Simulation summary

MgCl2, sheet, two layers, turned 180°, Cl over Cl by PBE+D3(BJ) -> electron affinity 2.3 eV
SnS2 (tin(IV) sulfide), 2D sheet, two layers, turned 180°, S over S by PBE+D3(BJ) -> electron affinity 5.3 eV
Bi2Se3 (bismuth triselenide), 2D sheet, two layers, parallel, Se over a deeper Se by PBE+D3 -> electron affinity 5.1 eV
InS, sheet, two layers, parallel, S over S by HSE06@PBE -> electron affinity 4.4 eV
ordered In0.5Ga0.5S, 2D sheet by LDA (remark: doubtful) -> electron affinity 4.7 eV
MoTe2, sheet, two layers, turned 180°, Te over a hollow by LDA -> electron affinity 4.0 eV
ordered In0.5Ga0.5S0.5Te0.5, 2D sheet by r2SCAN+D3(BJ)-ATM (remark: doubtful) -> electron affinity 3.5 eV
WSSe, 2D sheet by HSE06@PBE (remark: doubtful) -> electron affinity 3.6 eV
CdCl2, sheet, two layers, turned 180°, Cl over Cl by MS2 -> electron affinity 3.9 eV
PbHgTe2, 2D sheet, two layers, parallel, Te over Te by r2SCAN+rVV10 (remark: doubtful) -> electron affinity 4.7 eV
ScSbSeTe2, 2D sheet, two layers, turned 180°, Te over Se by vdW-DF2 (remark: doubtful: the smearing may have much effect on the result) -> electron affinity 5.7 eV
ScSbSe2Te, sheet, two layers, parallel, Te over a deeper Se by r²SCAN (remark: doubtful: the smearing may have much effect on the result) -> electron affinity 3.8 eV